Computed values

Compound & Space group & Method & Result \\
\hline
CsS$_3$ & P$\bar{1}$ & r2SCAN+rVV10 & electron effective mass m$_e$* at 13° from a 1.2 m_e; conduction-band effective mass at 13° from the normal to the (001) plane 2.6 m_e; electron effective mass m* along a direction tilted 3° from the reciprocal axis b* 22 m_e \\
ZrSn2Cl8 & C2/m & r2SCAN+rVV10 & conduction-band effective mass at 27° from [101] 0.54 m_e; conduction-band effective mass at 9° from [10$\bar{1}$] 3.5 m_e; electron effective mass along b 3.8 m_e \\